hybrid DFT (HSE06) gives tetragonal FeO2 in P42nm (under uniaxial strain of +0.8% in the [100] direction) a maximum atom-resolved spin moment of 1.880 Bohr magnetons.
hybrid DFT (HSE06) gives rhombohedral SbCrF6 in R-3 (remark: doubtful: it relaxed to a cell whose proportions differ from the given one's by over 8%) a maximum atom-resolved spin moment of 2.598 Bohr magnetons.
TASK predicts that cubic Ba2FeTaO6 in Fm-3m (with the lattice vectors of Ba2AlTaO6) has a maximum atom-resolved spin moment of 4.243 Bohr magnetons.
DFT-PBEsol predicts that rhombohedral Ba3NiO4 in R-3c (under uniaxial strain of -2.4% in the [11-20] direction) has a maximum atom-resolved spin moment of 1.224 Bohr magnetons, an E_strain of 3.855 meV/atom and a uniaxial normal stress (compression negative) of -2.964 GPa.